| Compound | Symmetry | System | Theory | EA [eV] |
|---|---|---|---|---|
| In2GaP3(100) surface | I-4m2, no. 119 | thickness t = 6.1 Å | HSE06@PBE | 4.56 |